| Compound | Space group | System | observed | Theory | Remark | Result |
|---|---|---|---|---|---|---|
| stishovite (SiO2) | P42/mnm | - | density 4.287 g/cm³ (stishovite, calculated from cell), a = 4.18, c = 2.668 Å (stishovite) | DFT-PBEsol | - | density 4.228 g cm⁻³; average distance from each atom to its closest neighbor 1.768 Å; lattice parameter a 4.194 Å; c-axis length 2.683 Å; average distance from the Si site to its 6 nearest neighbors 1.783 Å |
| Ir12Co2Ru | I4/m | - | - | DFT (LDA) | - | N(E) within ~0.4 eV of E_F 1.107 states/eV per atom; spin polarization P close to the Fermi level -2.30 %; maximum atom-resolved spin moment 0.960 Bohr magnetons |
| UPtGa5 | P4/mmm | - | - | hybrid DFT (HSE06) | doubtful: the cells may be in different spin or electronic states, so their differences needn't come from the stated change | V/N 18 Å^3/atom |
| TaSi5C6 | P-4m2, No. 115 | - | - | PET-MAD-S 1.6 (machine-learned potential) | - | elastic stiffness coefficient c44 137.2 GPa; Poisson's ratio (Voigt–Reuss–Hill average) 0.242; longitudinal wave velocity of the polycrystalline aggregate 8.759 km s⁻¹; transverse elastic wave velocity in the polycrystal 5.113 km s⁻¹; Debye temperature from elastic constants 760.0 K |
| 1T-TiTe2 | - | - | - | vdW-DF2 | - | N(E) within ~0.2 eV of E_F 0.559 states/eV per atom; average v_F 2.478 10⁵ m/s |
| Ti2HfVN4 | R3m | +3% biaxial strain in the (0001) plane, other dimensions held | - | DFT-PBEsol | - | N(E) within ~0.2 eV of E_F 0.528 states/eV per atom; total energy per atom referenced to zero strain 34.02 meV/atom; direction-averaged in-plane stress σ_ip (positive for tension) 17.98 GPa |
| MoP2 | Cmc21, No. 36 | - | - | TM | - | N(E) within ~0.2 eV of E_F 0.170 states/eV per atom |
| ordered Zn0.5Cd0.5S0.75Se0.25 | Pmm2, No. 25 | - | - | TASK | - | hole effective mass m_h* harmonically averaged over directions 0.434 mₑ |
| In4Ga3P3As4 | R3m, No. 160 | - | - | PET-OMat-S (machine-learned potential) | - | V/N 26 Å^3/atom |
| CuCa2GaTe4 | I-42m, No. 121 | - | - | hybrid DFT (HSE06) | - | calculated electronic band gap 1.7 eV |
| orthorhombic Bi2Se3 | - | +2.25% shear strain between [010] and [001] | unstrained Bi2Se3 (R-3m): band gap 0.3 eV (298 K) | hybrid DFT (HSE06) | - | calculated smallest direct gap 1.513 eV |
| Mg6Si2NF | Fm-3m, No. 225 | -1.6% biaxial strain in the (111) plane | - | DFT (LDA) | - | V/N 15 Å^3/atom |
| Mg3Pb4S7 | R-3m, No. 166 | +2.25% shear strain between [1-100] and [0001] | - | hybrid DFT (HSE06) | - | calculated electronic band gap 0.4 eV |
| Mg4Nb2O9 | P321, No. 150 | P321 order with 50% unlike pairs | - | hybrid DFT (HSE06) | - | density 4.240 g cm⁻³; average distance from each atom to its closest neighbor 1.931 Å; lattice parameter a 5.218 Å; c-axis length 14.19 Å |
| HfTa2SiC4 | P3m1, No. 156 | on the lattice of HfTi2SiC4 | - | DFT (LDA) | - | N(E) within ~0.2 eV of E_F 0.189 states/eV per atom |
| TaNb2W4Cr | R-3m | - | - | DFT-PBEsol | - | bulk elastic modulus 261 GPa |
| Ca2MgNi4Al3 | P-4m2, No. 115 | +1.6% uniaxial strain along [001] | - | DFT-PBEsol | doubtful | N(E) within ~0.2 eV of E_F 0.611 states/eV per atom |
| MnFeGe | Pmmn, No. 59 | - | - | DFT (r2SCAN) | - | V/N 13 Å^3/atom |
| Co8Fe4SnSi3 | Pm-3m | - | - | SevenNet-0 (machine-learned potential) | - | longitudinal wave velocity of the polycrystalline aggregate 5.982 km s⁻¹; transverse elastic wave velocity in the polycrystal 2.355 km s⁻¹; Debye temperature from elastic constants 350.4 K |
| NbPt | P2/m, No. 10 | - | - | MACE-MPA-0 (machine-learned potential) | - | Hill-averaged shear modulus G_H 90.12 GPa; E_VRH 239.0 GPa; Poisson's ratio (Voigt–Reuss–Hill average) 0.326; longitudinal wave velocity of the polycrystalline aggregate 4.912 km s⁻¹; transverse elastic wave velocity in the polycrystal 2.495 km s⁻¹; Debye temperature from elastic constants 326.9 K |
| Mg2Hg3SSe4 | R3m | - | - | DFT (r2SCAN) | - | formation energy per atom -0.7 eV atom⁻¹ |
| C6H2F4O2 | P21/c, No. 14 | at 1.5 GPa | - | r2SCAN+D3(BJ) | - | m_e* 0.60 mₑ |
| C6H4N2O4 | P21/c, No. 14 | at 1.5 GPa | - | HSE06+D3 | doubtful | hole effective mass m_h* harmonically averaged over directions 2.863 mₑ |
| CoAuCuBi3 | P-3m1 | at 3 GPa | - | DFT-PBEsol | - | N(E) within ~0.4 eV of E_F 0.618 states/eV per atom |
| Mg3SnSi2O8 | C2/m | +2% biaxial strain in the (100) plane | - | mTASK | - | calculated electronic band gap 3.7 eV |
| BaCa2NP | P4/mmm, No. 123 | at 6 GPa | - | PET-OMAD-S (machine-learned potential) | - | V/N 22 Å^3/atom |
| BaLa5Se8 | I-4, No. 82 | - | - | DFT (r2SCAN) | - | V/N 28 Å^3/atom |
| Ga5Au2SnSb | Imm2 | - | - | DFT (r2SCAN) | - | N(E) within ~0.2 eV of E_F 0.401 states/eV per atom |
| Cd2Zn4S5Te | P3, No. 143 | -3% biaxial strain in the (0001) plane | - | hybrid DFT (HSE06) | - | calculated electronic band gap 2.6 eV |
| LiFeHfSnO6 | R3, No. 146 | - | - | hybrid DFT (HSE06) | not the ground state | density 6.744 g cm⁻³; average distance from each atom to its closest neighbor 2.017 Å; lattice parameter a 5.281 Å; c-axis length 13.94 Å; average distance from the Sn site to its 3 nearest neighbors 2.018 Å |
| Ga3Al2AsNP3 | C2221 | +1% biaxial strain in the (001) plane | - | PET-MAD-S 1.6 (machine-learned potential) | - | V/N 19 Å^3/atom |
| Cs2CdPbO4 | P-1, No. 2 | - | - | DFT (r2SCAN) | - | V/N 18 Å^3/atom |